First-principles data

AuTa (space group P4/mmm), constrained to the AuCu lattice | LDA | density of states within about 0.2 eV of the Fermi energy: 0.671 states/eV per atom | average electron speed at the Fermi level: 6.278 10⁵ m/s
L12 LuAl3 (space group Pm-3m) | r2SCAN | density of states within about 0.2 eV of the Fermi energy: 0.296 states/eV per atom | average electron speed at the Fermi level: 8.206 10⁵ m/s
face-centered cubic iridium, 8 GPa | WC | density of states within about 0.2 eV of the Fermi energy: 0.882 states/eV per atom | average electron speed at the Fermi level: 8.117 10⁵ m/s
Ti2Mg (space group P63/mmc) | PBE | density of states within about 0.2 eV of the Fermi energy: 1.548 states/eV per atom | DOS spin polarization near E_F: -15.28 % | largest atomic spin magnetic moment: 0.621 μB
fcc silver | AM05 (remark: doubtful) | density of states within about 0.2 eV of the Fermi energy: 0.263 states/eV per atom
nickeline (nickel arsenide), (0001) biaxial strain, ε_∥ = +2%, ε_⊥ = 0 | LDA | density of states within about 0.2 eV of the Fermi energy: 0.608 states/eV per atom | E_strain: 11.57 meV/atom | average in-plane stress (tensile positive): 6.617 GPa
CsHgBr3 (space group Pm-3m), constrained to the CsCdBr3 lattice | PBEsol (remark: doubtful) | density of states within about 0.2 eV of the Fermi energy: 0.153 states/eV per atom
Ta2WRu (space group P4/mmm) | r2SCAN | density of states within about 0.2 eV of the Fermi energy: 0.364 states/eV per atom | shear modulus (VRH average): 110.1 GPa | E_VRH: 290.2 GPa | C11: 447.9 GPa | C12: 191.9 GPa | C13: 164.2 GPa
L12 scandium trialuminide, 15 GPa | LAK | density of states within about 0.2 eV of the Fermi energy: 0.247 states/eV per atom | average electron speed at the Fermi level: 9.266 10⁵ m/s
bcc tantalum | PBE | density of states within about 0.2 eV of the Fermi energy: 1.354 states/eV per atom | average electron speed at the Fermi level: 5.860 10⁵ m/s | direction-averaged ω_p: 8.694 eV | mean ρ_0 × λ over crystal directions: 4.289 10⁻¹⁶ Ω m² [experimental value: plasma energy = 6.2 eV]
AlCu (space group Pmmn), constrained to the PtCu lattice | WC | density of states within about 0.2 eV of the Fermi energy: 0.258 states/eV per atom | average electron speed at the Fermi level: 9.067 10⁵ m/s
CdSe (space group Fm-3m) | AM05 (remark: doubtful) | density of states within about 0.2 eV of the Fermi energy: 0.192 states/eV per atom